Computed values

At the DFT-LDA level, the (11-20) facet of BaNi3 (space group R-3m) (4.1 Å film) shows a vacuum work function of 2.90 eV.
At the hybrid DFT (HSE06) level, an As substitutional on S (As_S) (next to 3 Ti) in a sheet of ZrTi2Sn2S10 (1 in 30) shows a vacuum work function of 6.31 eV.
According to DFT (PBEsol), the (110) facet of ZrAgZn2 (space group Fm-3m) (11.3 Å film) has a vacuum work function of 4.33 eV.
According to vdW-DF-cx, the (100) facet of NiFe (space group P4/nmm) (7.3 Å film) has a vacuum work function of 4.03 eV.
At the v2-sregTM level, a (110) film of RuPtP (about 8 Å thick) shows a vacuum work function of 4.83 eV.
At the optPBE-vdW level, the (110) surface of Ti8Ta (space group I4/mmm) (6.1 Å film) shows a vacuum work function of 4.18 eV.
At the HISS level, the (010) surface of MnFe2Ni3 (space group Amm2) (3.4 Å film) (remark: doubtful) shows a vacuum work function of 3.92 eV.
According to DFT (PBEsol), a slab cut parallel to the (10-10) plane of MgRh2 (about 13 Å thick, with Cd for the outermost Mg) has a vacuum work function of 4.50 eV.